DFT results

We ran hybrid DFT (HSE06) on LaLuAl2O6 in R32 and found that its calculated band gap E_g is 6.66 eV. We ran DD-r2SCANH on BeCN2 in I-4m2 and found that its calculated band gap E_g is 6.31 eV. When RbLi3TiO4 in I4/m is calculated with DFT (r2SCAN), the calculated band gap E_g is 5.05 eV. We ran r2SCAN+rVV10 on LaMgAuSb2 in P3m1 and found that its calculated band gap E_g is 0.32 eV.